Calculated properties

ωB97X-D3(BJ) run on gaseous CH3CF2, name: 1,1-difluoroethyl radical finished: Hirshfeld charge per F atom = -0.08 e, Hirshfeld atomic charge of the C with no bonds to H = 0.10 e, q_Hirshfeld(CH3 group) = 0.07 e, unpaired spin population on each fluorine from Hirshfeld analysis = 0.11, Hirshfeld ρ_spin(C not bonded to H) = 0.67, CH3 group Hirshfeld spin population = 0.12
ωB97X-D3(BJ) run on gaseous C2F4⁺, doublet, cation of: tetrafluoroethylene finished: Hirshfeld charge per F atom = 0.09 e, Hirshfeld charge per C atom = 0.31 e, unpaired spin population on each fluorine from Hirshfeld analysis = 0.09, unpaired spin population on each carbon from Hirshfeld analysis = 0.31
ωB97X-D3(BJ) run on gaseous CF3CN⁺, doublet, cation of: trifluoroacetonitrile finished: Hirshfeld charge per F atom = 0.03 e, lowest C Hirshfeld atomic charge = 0.33 e, highest q_Hirshfeld among the C atoms = 0.37 e, Hirshfeld charge on N = 0.22 e, lowest Hirshfeld spin population on a single F atom = 0.00, most positive spin population of an individual fluorine atom from Hirshfeld analysis = 0.04
ωB97X-D3(BJ) run on gaseous CF3SH, name: trifluoromethanethiol finished: Hirshfeld charge per F atom = -0.08 e, Hirshfeld charge on C = 0.19 e, q_Hirshfeld(SH group) = 0.06 e
ωB97X-D3(BJ) run on gaseous CF3CHFCF3, name: 1,1,1,2,3,3,3-heptafluoropropane finished: Hirshfeld charge per F atom = -0.07 e, Hirshfeld charge on each C atom that bears no H = 0.20 e, q_Hirshfeld(CH group) = 0.07 e
ωB97X-D3(BJ) run on gaseous 1,4-C6H4F2, name: 1,4-difluorobenzene finished: Hirshfeld charge per F atom = -0.07 e, Hirshfeld charge on each C atom that bears no H = 0.05 e, Hirshfeld partial charge of each CH moiety = 0.01 e
ωB97X-D3(BJ) run on gaseous C2F4, name: tetrafluoroethylene finished: Hirshfeld charge per F atom = -0.05 e, Hirshfeld charge per C atom = 0.10 e
ωB97X-D3(BJ) run on gaseous CF3COOH⁺, doublet, cation of: trifluoroacetic acid finished: Hirshfeld charge per F atom = 0.04 e, lowest C Hirshfeld atomic charge = 0.30 e, highest q_Hirshfeld among the C atoms = 0.33 e, q_Hirshfeld(OH group) = 0.25 e, Hirshfeld atomic charge of the O with no bonds to H = 0.01 e, lowest Hirshfeld spin population on a single F atom = 0.04